1. SnCuNa₂Cl₆ in R3: DFT (r2SCAN) closest Cu–Cl contact distance 2.46 Å, closest Sn–Cl contact distance 2.66 Å, closest Na–Cl contact distance 2.78 Å